Simulation summary

| compound | space group | theory | result | experimental value |
|---|---|---|---|---|
| Bi2MgO6 | P-31m | r²SCAN+rVV10 | D_calc 7.82 g/cc; energy relative to competing phases 118 meV per atom; cohesive energy (E_coh) 4.02 eV/atom | - |
| Mo₆C₅ | P6₃/mmc | r2SCAN | D_calc 8.79 g/cc; energy relative to competing phases 57 meV per atom; cohesive energy (E_coh) 6.63 eV/atom; D(E_F) 0.27 per eV per atom | - |
| HgTiO₃ | C2/m | r2SCAN | D_calc 7.44 g/cc; cohesive energy (E_coh) 4.88 eV/atom | - |
| GeVO₄ | I4₁md | r²SCAN+U | D_calc 5.43 g/cc; energy relative to competing phases -3 meV per atom | - |
| CuAl₂PN₄ | Pmn2₁ | r2SCAN | D_calc 4.23 g/cc; energy relative to competing phases -43 meV per atom; cohesive energy (E_coh) 5.20 eV/atom | - |
| Ti₃Ir₂AlB₄ | P6₃/mmc | r2SCAN | D_calc 8.99 g/cc; energy relative to competing phases 187 meV per atom; cohesive energy (E_coh) 6.58 eV/atom; D(E_F) 0.33 per eV per atom | - |
| CsHf₈Zn₂Bi₄ | P4/mmm | r²SCAN+rVV10 | D_calc 10.61 g/cc; cohesive energy (E_coh) 4.78 eV/atom; D(E_F) 0.543 per eV per atom | - |
| Pa₃BrO₈ | C2/m | r²SCAN+rVV10 | D_calc 8.15 g/cc; energy relative to competing phases 133 meV per atom; cohesive energy (E_coh) 7.01 eV/atom | - |
| C | Immm | r²SCAN+rVV10 | D_calc 1.95 g/cc; energy relative to competing phases 426 meV per atom; cohesive energy (E_coh) 7.28 eV/atom | density = 2.25 g/cm³ (3D-polymerized body-centred orthorhombic, phase C, polycrystal, quenched from 13 GPa, 670 K, direct density measurement); C (phase not stated): cohesive energy = 7.36 eV per atom (0 K, given for graphite or diamond alike) |
| TiV₂AlB₄ | P6₃/mmc | PBEsol | D_calc 4.67 g/cc; energy relative to competing phases 68 meV per atom; D(E_F) 0.40 per eV per atom | - |
| As₂Te₃ | Cm | r²SCAN+rVV10 | D_calc 5.84 g/cc; energy relative to competing phases 50 meV per atom; cohesive energy (E_coh) 2.68 eV/atom | As2Te3 (C2/m): cohesive energy = 2.64 eV per atom (heats of formation); As2Te3 (monoclinic, C2/m): density = 6.25 g/cm³ |
| KCa2Zn2C6Cl | P3m1 | r²SCAN+rVV10 | D_calc 2.96 g/cc; energy relative to competing phases 53 meV per atom; cohesive energy (E_coh) 5.17 eV/atom; D(E_F) 0.32 per eV per atom | - |